| crystal | system | functional | remark | G_rel of the 1st intermediate (adduct, T = 25 °C, referenced to separated reactants) [kJ mol⁻¹] | Gibbs energy at 25 °C of the second transition state, where the silicon–oxygen bond forms, referenced to infinitely separated reactants [kJ mol⁻¹] | Gibbs energy ΔG of the 2nd intermediate (addition complex) relative to the infinitely separated reactants at 25 °C [kJ mol⁻¹] | G(TS3) − G(separated reactants) at 25 °C for Si–O bond breaking with 2 H transfers [kJ mol⁻¹] | relative Gibbs energy of the post-reaction complex (25 °C, separated reactants as zero) [kJ mol⁻¹] |
|---|---|---|---|---|---|---|---|---|
| the aqueous cleavage of the Si-O bond of SiF3-OSiH3 (a cluster model of SiO2) by HF2⁻ | 1 further explicit water, etchant at 1 mol/L, associative path | LC-ωPBE-D3(BJ)/SMD//B3LYP-D4 | this method missed its lab check; with so few waters the separated reactants lie too high, so the etchant seems too reactive | -17.5 | 6.3 | -5.1 | 14.8 | -26.6 |